formula & case & theory & remark & result \\
\hline
OH-terminated amorphous SiO₂ (4.1 OH nm⁻²) & reaction O-[C10H23Si]* + HfCp(NMe2)3 → O-Hf(C5H5)(NMe2)2* + [C10H23Si]NMe2 (HfCp(NMe2)3 = (cyclopentadienyl)tris(dimethylamido)hafnium) at a full inhibitor layer of (dimethylamino)dimethyl(octyl)silane (bound by SiMe2(nOct)(NMe2) + H* → SiC10H23* + C2H7N; 2.8 per nm²), 1.45 nm² cell, gas at 10 Pa & transition-state theory on r²SCAN+rVV10 & not checked against measurements; a higher saddle may lie on the way; a spectator ligand has slipped on or left its metal; an unconfirmed saddle; one patch of a glass that a learned potential made; the separated products may be too high; the slab has a lower form; with estimated vibrations & log10 of the net rate per site in s⁻¹, ignoring competing reactions (150 °C) -36.7; log10 of the net rate per site in s⁻¹, ignoring competing reactions (250 °C) -30.6; log10 of the net rate per site in s⁻¹, ignoring competing reactions (350 °C) -26.5 \\
OH-terminated amorphous HfO₂ (6.7 OH nm⁻²) & reaction C8H18O3P* + H2O → OctPO3H2 + OH* at a full inhibitor layer of octylphosphonic acid (bound by OctPO3H2 + OH* → PC8H17O3* + H* + H2O; 5.0 per nm²), 1.19 nm² cell, gas at 10 Pa & transition-state theory on rev-vdW-DF2//r²SCAN+rVV10 & r2SCAN+rVV10 missed its lab check on layers' densities and losses; a higher saddle may lie on the way; an unconfirmed saddle; one patch of a glass that a learned potential made; other bonds change too; the loss may only thin the layer; the top comes before the co-reactant splits; with estimated vibrations & log10 of the net rate per site in s⁻¹, ignoring competing reactions (150 °C) -6.8; log10 of the net rate per site in s⁻¹, ignoring competing reactions (250 °C) -3.7; log10 of the net rate per site in s⁻¹, ignoring competing reactions (350 °C) -1.6; log10 of the net rate per site in s⁻¹, ignoring competing reactions (450 °C) -0.6 \\
TiN (100), bare & reaction [C4H9S]* + ZrCl4 → Cl* + [C4H9S]ZrCl3 at a full inhibitor layer of butanethiol (bound by BuSH → C4H9S* + ½ H2; 5.6 per nm²), 1.78 nm² cell, gas at 10 Pa & transition-state theory on rev-vdW-DF2//r²SCAN+rVV10 & not checked against measurements; from a constrained structure, not a true saddle; in the adsorbed product the ligand only bridges to the surface; other bonds change too; the reference layer relaxed to a lower form; the top may be a constrained point on the way into the layer; with estimated vibrations & log10 of the net rate per site in s⁻¹, ignoring competing reactions (150 °C) -33.2; log10 of the net rate per site in s⁻¹, ignoring competing reactions (250 °C) -27.1; log10 of the net rate per site in s⁻¹, ignoring competing reactions (350 °C) -22.9 \\